third transition state in the aqueous cleavage of the Ge-N bond of GeF3-NHGe(OH)3 (a cluster model of the oxidised surface of a nitride of Ge) by H3PO4, 3 further explicit waters, etchant at 1 mol/L, associative path; at this point: Ge-O forms; B3LYP-D4/C-PCM; Ge–N_LG distance (LG: leaving group) 2.008 Å; magnitude of the imaginary wavenumber 65 1/cm; length of the forming Ge–O bond 3.160 Å; attack angle relative to the bond to the leaving group 77 deg